First-principles data

Compound	System	Method	Remark	Dopant or impurity segregation energy, bulk Ru substitutional site as zero (negative if trapped) [eV]
Co at the (11-24)[1-100] symmetric tilt grain boundary in hcp Ru	most stable interstitial site, one solute atom per 0.65 nm²	r²SCAN	this method missed its lab check	-0.11